DFT results

A surface Ru atom (bonded to O and 9 Ru, and to S of the adsorbate; 1.1 Å below the adsorbate-free surface's top heavy atom; one of 2 alike) beside intact adsorbed SO2 on (2×2)-O/Ru(0001) (0.25 ML, hcp hollow) (at a coverage of 0.99/nm²) was studied in RPBE ΔSCF on r2SCAN+rVV10 geometries, where its core-level Ru 3d5/2 binding energy (from the Fermi level, calibrated to one measured line) equals 280.03 eV and its core-level Ru 3d5/2 binding-energy shift (relative to the substrate's own line) equals 0.04 eV.